Calculated properties

21R-SiC, substitutional S on the C site (site 6 of 7), with 4.76% sulfur
functional: PBE0
cell spin magnetic moment: 0.000 μ_B
highest spin moment of any atom: 0.000 μ_B

trigonal Mg₃Cd₂HgS₆ (space group No. 156), substitutional Au on the Hg site, 1 in every 4 substituted
functional: r²SCAN+D4
remark: doubtful: the moment doesn't fit the electron count, so bands are partly filled on this k-mesh
cell spin magnetic moment: 0.556 μ_B
highest spin moment of any atom: 0.144 μ_B

ScBiFe2O6 (space group Amm2), neutral Sc-on-Fe antisite, 30-atom cell
functional: r²SCAN+rVV10
remark: not the ground state
cell spin magnetic moment: 25 μ_B
highest spin moment of any atom: 3.821 μ_B

orthorhombic Al₄P₃As (space group No. 38), neutral As vacancy, 32-site supercell
functional: r²SCAN
cell spin magnetic moment: 0.999 μ_B
highest spin moment of any atom: 0.066 μ_B

In8P3As5 (space group P3m1), Hg substituting for In (site 3 of 8), 1 in 24
functional: MS1
remark: doubtful: the moment doesn't fit the electron count, so bands are partly filled on this k-mesh
cell spin magnetic moment: 0.524 μ_B
highest spin moment of any atom: 0.036 μ_B

cubic Zn₄P₆N₁₂Se (space group No. 217), neutral N vacancy, 46-site supercell
functional: LMBJ
cell spin magnetic moment: 1 μ_B
highest spin moment of any atom: 0.240 μ_B

triclinic Ga₂TeSe (space group No. 2), neutral Se-on-Ga antisite (site 4 of 4), 32-site supercell
functional: DFT-LDA
cell spin magnetic moment: 1 μ_B
highest spin moment of any atom: 0.531 μ_B

rutile (TiO₂), substitutional Re on the Ti site, 1 in every 16 substituted
functional: GGA-PBEsol
remark: doubtful: the cell isn't fully relaxed
cell spin magnetic moment: 2.995 μ_B
highest spin moment of any atom: 1.224 μ_B

chalcopyrite MgSiAs₂, substitutional Cl on the As site, with 3.12% chlorine
functional: r²SCAN
remark: doubtful: the cell's symmetry or starting geometry may have kept it from a lower structure
cell spin magnetic moment: 2 μ_B
highest spin moment of any atom: 0.304 μ_B

pyrochlore In₂Ge₂O₇, substitutional B on the Ge site, 1 in every 8 substituted
functional: r²SCAN
cell spin magnetic moment: 1 μ_B
highest spin moment of any atom: 0.418 μ_B

trigonal AgCuF₆ (space group No. 149), neutral F vacancy, 24-site supercell
functional: HSE
remark: doubtful
cell spin magnetic moment: 1 μ_B
highest spin moment of any atom: 1.160 μ_B

tellurantimony (Sb₂Te₃), substitutional Ni on the Sb site, 1 in every 14 substituted
functional: r²SCAN0
remark: doubtful: the k-mesh, or the interpolation on it, may be too coarse
cell spin magnetic moment: 3 μ_B

tetragonal InAsS₄ (space group No. 82), substitutional Ge on the As site, 1 in every 5 substituted
functional: r²SCAN
cell spin magnetic moment: 0.999 μ_B
highest spin moment of any atom: 0.105 μ_B

orthorhombic MgSnN₂, substitutional vanadium on the Sn site, 1 in every 8 substituted
functional: PBEsol+SOC
cell spin magnetic moment: 0.925 μ_B
highest spin moment of any atom: 0.720 μ_B
maximum magnitude of the site-projected orbital moment: 0.015 μ_B

monoclinic Na₂CoSnO₄ (space group No. 10), substitutional Sb on the Sn site, 1 in every 4 substituted
functional: r²SCAN+rVV10
cell spin magnetic moment: 11.06 μ_B
highest spin moment of any atom: 2.491 μ_B

FeNbF6 (space group Fm-3m), neutral Fe-on-Nb antisite, 32-atom cell
functional: r²SCAN+rVV10
cell spin magnetic moment: 19 μ_B
highest spin moment of any atom: 4.049 μ_B

trigonal Cd₂Zn₄S₃Se₃ (space group No. 156), neutral Zn self-interstitial, 48-site supercell
functional: r²SCAN+D4
remark: doubtful
cell spin magnetic moment: 0.222 μ_B
highest spin moment of any atom: 0.068 μ_B

trigonal NaCaLaF₆ (space group No. 143), substitutional Hf on the La site, 1 in every 6 substituted
functional: r²SCAN
remark: doubtful
cell spin magnetic moment: 1 μ_B

monoclinic Tl₂PdHg₂Cl₈ (space group No. 12), substitutional Cd on the Tl site, 1 in every 4 substituted
functional: GGA-PBEsol
remark: doubtful
cell spin magnetic moment: 1 μ_B
highest spin moment of any atom: 0.386 μ_B

monoclinic BaAg₂IrF₈ (space group No. 10), neutral Li in an interstitial position, 36-site supercell
functional: HSE
cell spin magnetic moment: 2 μ_B
highest spin moment of any atom: 0.616 μ_B

monoclinic Mg₂CdTe₃ (space group No. 9), substitutional Bi on the Te site (site 1 of 3), 1 in every 18 substituted
functional: r²SCAN+D3(BJ)
cell spin magnetic moment: 1 μ_B
highest spin moment of any atom: 0.320 μ_B

trigonal LiIO₃ (space group No. 143), substitutional Co on the Li site, 1 in every 6 substituted
functional: WC
cell spin magnetic moment: 2 μ_B
highest spin moment of any atom: 1.848 μ_B

Ba2H2O2ClI (space group P3m1), Se substituting for Cl, 1 in 4
functional: r²SCAN
cell spin magnetic moment: 0.990 μ_B
highest spin moment of any atom: 0.466 μ_B

TlSe-type InGaTe₂ (space group No. 140), substitutional Fe on the Ga site, 1 in every 8 substituted
functional: DFT-LDA
remark: doubtful: the moment doesn't fit the electron count, so bands are partly filled on this k-mesh
cell spin magnetic moment: 4.673 μ_B
highest spin moment of any atom: 3.141 μ_B